aqueous [TaO(OH)5]²⁻, octahedral, singlet / ωB97M-V/SMD//B3LYP-D4 with no outer waters / Wiberg bond order between Ta and the oxo ligand 1.52 / lowest Ta–OH Wiberg bond index 0.44 / highest WBI among the Ta–OH bonds 0.68
neutral complex [TaO(OH)3(H2O)2] in water, distorted octahedral, singlet / ωB97M-V/SMD//B3LYP-D4 with no outer waters / Wiberg bond order between Ta and the oxo ligand 1.70 / lowest Ta–OH Wiberg bond index 0.77 / highest WBI among the Ta–OH bonds 0.83 / lowest Ta–OH2 Wiberg bond index 0.19 / highest Wiberg bond index (WBI) between Ta and a coordinated water molecule 0.30